DFT results

1. orthorhombic TiTaMo2 in No. 47: SevenNet-l3i5 (machine-learned potential) Voigt–Reuss–Hill shear modulus 37.17 GPa, Young's modulus (Voigt–Reuss–Hill average) 104.8 GPa, Voigt-Reuss-Hill Poisson ratio ν_VRH 0.409, longitudinal wave velocity of the polycrystalline aggregate 4.779 km/s, isotropic aggregate VS 1.874 km/s, Debye temperature from elastic constants 248.4 K
2. BaLaGa4 in P6/mmm: PBEsol lowest Γ-point phonon frequency excluding acoustic modes (imaginary reported as negative) -44.19 cm⁻¹
3. rhombohedral NaCuAl2O4 in No. 166, 1 + 1 superlattice: GAM extinction coefficient k at 193 nm 0.443, isotropically averaged refractive index n(λ → ∞) 1.939
4. orthorhombic LuNbO4 in No. 36: r2SCAN lowest Γ-point phonon frequency excluding acoustic modes (imaginary reported as negative) 70.74 cm⁻¹, average electronic part of the relative permittivity 4.712, isotropically averaged refractive index n(λ → ∞) 2.171